{"compound": "F-43m AlAs host with magnesium incorporated at 3.12% of the aluminum lattice positions (6.8×10²⁰ cm⁻³)", "system": "neutral dopants on a regular lattice, r2SCAN cell of the dopant-free crystal, SOC off", "method": "r2SCAN", "remark": "not checked against measurements", "hole–dopant scattering potential (rms matrix element × cell volume) for states 0.55 Å⁻¹ apart and 0.17 eV from the band edge [eV Å³]": 58}